Calculated properties

When dissolved V in Nb2N (P-31m) (rich limits set by the pure elements or spontaneous vacancies, ignoring other compounds) is calculated with PBEsol on r2SCAN geometries (remark: the same calculation in r2SCAN missed its lab check), the equilibrium E$_a$ for Nb-vacancy-assisted diffusion from the ground-state site, Nb-rich is 6.09 eV and the activation energy for Nb-vacancy-mediated diffusion at equilibrium under N-rich conditions, referenced to the most stable site is 4.48 eV.